| Formula | Space group | System | Theory | Remark | Highest Γ-point phonon frequency [cm⁻¹] |
|---|---|---|---|---|---|
| PtAu2 | C2/m | -1.2% uniaxial strain along [100] | PBEsol | without LO-TO splitting | 170 |
| In2GaAl2P5 | I-4m2 | - | PBEsol | without LO-TO splitting | 434 |
| Zr2RuSi2 | Immm | +0.5% uniaxial strain along [001] | PBEsol | without LO-TO splitting | 447 |
| TiPtAl | P63/mmc | -1.2% uniaxial strain along [11-20] | r2SCAN | without LO-TO splitting | 355 |
| ScAgCd2 | Fm-3m | - | HSEsol | without LO-TO splitting | 219 |
| BaIrRhO6 | P312 | -1% uniaxial strain along [0001] | PBEsol | without LO-TO splitting | 682 |
| CoPt3 | Pm-3m | +3% biaxial strain in the (001) plane, other dimensions held | PET-OMat-S (machine-learned potential) | without LO-TO splitting | 161 |
| Rb3AgI2 | Immm | - | HSE03 | without LO-TO splitting | 70 |
| Rb2NaCaF6 | Fm-3m | at 6 GPa | HSE06 | without LO-TO splitting | 470 |
| Ge2SiC | P3m1 | - | PET-MAD-S 1.6 (machine-learned potential) | without LO-TO splitting | 764 |
| AuIn2 | I4/mcm | - | PET-OMat-S (machine-learned potential) | doubtful: it relaxed to a cell whose proportions differ from the given one's by over 8%; without LO-TO splitting | 127 |
| Sr3Sc2Au2O5Se2 | I4/mmm | - | r²SCAN+D3(BJ) | without LO-TO splitting | 761 |
| Sr2Ag2PAs | P-6m2 | at 3 GPa | PET-MAD-S 1.6+D3(BJ) (machine-learned potential) | without LO-TO splitting | 242 |
| Cd2AsI | I-42d | on the lattice of Cd2AsBr | r2SCAN | without LO-TO splitting | 268 |
| KSbSe2 | R-3m | - | PET-OMat-S+D3(BJ) (machine-learned potential) | without LO-TO splitting | 185 |
| HfPd6Zn | P4/mmm | +1.5% biaxial strain in the (001) plane, other dimensions held | r2SCAN | without LO-TO splitting | 194 |
| H | P63/mmc | at 4 GPa | r²SCAN+D3(BJ) | without LO-TO splitting | 4491 |
| ZrAlSe | P4/nmm | - | optPBE-vdW | without LO-TO splitting | 359 |
| Zn5Pb | R32 | on the lattice of Ni5Pb | PBEsol | without LO-TO splitting | 290 |
| L10 AuCu | P4/mmm | +2% uniaxial strain along [110] | EAM (force field) | doubtful: it relaxed to a cell whose proportions differ from the given one's by over 8%; without LO-TO splitting | 198 |
| K4PdP2S8 | P-1 | - | B3LYP | without LO-TO splitting | 576 |
| Au2Te2Se | C2/m | - | PET-MAD-S 1.6 (machine-learned potential) | without LO-TO splitting | 126 |
| CsGaH4 | F-43m | - | GAM | without LO-TO splitting | 1743 |
| BeIn2SnAs2P2 | C2 | at 2 GPa | HSE06 | without LO-TO splitting | 559 |
| Al6As5Sb | P3m1 | +1.5% biaxial strain in the (0001) plane | r2SCAN | without LO-TO splitting | 384 |
| RbKNa2Se2 | P4mm | - | PBEsol | without LO-TO splitting | 202 |
| Fe2Ni2Ga | R-3m | on the lattice of Fe2Ni2Al | SevenNet-0 (machine-learned potential) | without LO-TO splitting | 238 |
| HfW2N2 | Immm | - | HSE06 | without LO-TO splitting | 615 |
| SrCa2Au3 | P4/mmm | - | HSE06 | without LO-TO splitting | 186 |
| cesium hexachloroniobate(V) (CsNbCl6) | R-3 | at 8 GPa | HSE06 | without LO-TO splitting | 404 |
| ScAg3As2O8 | C2/m | at 6 GPa | PBEsol | without LO-TO splitting | 842 |
| ordered WSi0.75Ge1.25 | Imm2 | at 5 GPa | r2SCAN | without LO-TO splitting | 380 |